DFT results

According to r2SCAN+rVV10, the SrO-terminated (001) surface of tetragonal SrTiO3, bare before adsorbing 2.5 HF per nm² (simulation cell with a 1.21 nm² cross-section parallel to the surface) (remark: from a provisional projection) has an arithmetic mean of the F-Sr ICOHP over added F atoms bonded to 2 Sr of -0.97 eV and an ICOBI bond index of the F–Sr bonds, averaged over added F with Sr coordination number 2 of 0.11.